Simulation summary

formula & symmetry & case & experimental value & functional & remark & result \\
\hline
Mn2Co3GaS8 & R-3m & - & - & MACE-MPA-0 (machine-learned potential) & not the ground state & lowest q = 0 optical phonon frequency ν_opt (minus sign if imaginary) 89.26 1/cm \\
AgCu2I4 & #111 & - & - & vdW-DF3-opt2 & doubtful: it includes the strain energy of another functional's geometry & formation energy from the elements -0.41 eV atom⁻¹ \\
BaRu2SbP & #107 & - & - & PET-OMAD-S (machine-learned potential) & - & elastic stiffness constant C44 38.64 GPa; isotropic Poisson ratio (VRH) 0.273; longitudinal sound velocity v_l (polycrystalline) 4.114 km/s; polycrystalline transverse sound velocity 2.299 km/s; Debye temperature from elastic constants 274.0 K \\
BaLuAgS3 & #63 & - & - & HSE06 & - & theoretical VBM–CBM gap 2.54 eV \\
VCu & #123 & - & - & PBEsol & - & formation energy from the elements 0.12 eV atom⁻¹ \\
GeO2 & C2/m & - & GeO2 (rutile, P42/mnm): optical gap 5.35 eV (direct-allowed transition) & HSE06 & - & theoretical VBM–CBM gap 5.59 eV \\
HfNbCS & #164 & - & - & r²SCAN & - & formation energy from the elements -1.27 eV atom⁻¹ \\
Mo2WVSe5Te3 & Pm & at 1.5 GPa & - & r2SCAN+D3(BJ) & - & maximum first-shell bond length around vanadium 2.668 Å; volumetric change -3.398 % \\
LiCu2SbSe4 & #121 & - & - & PBEsol & - & average volume per atom 23.1 Å3/atom \\
SrCaMgGa7 & #115 & - & - & BEEF-vdW & doubtful & DOS within ~0.4 eV of E_F 0.249 states/eV per atom \\
Cd5Zn2S6Se & #160 & -1% strain applied along the [0001] axis & - & PBEsol & - & harmonic mean of the directional hole effective masses 0.309 m0; E_strain 0.679 meV/atom; uniaxial stress (tension positive) -0.800 GPa \\
Ba3HfSnO7 & I4mm & - & - & PBEsol & - & CBM effective mass 0.53 m0 \\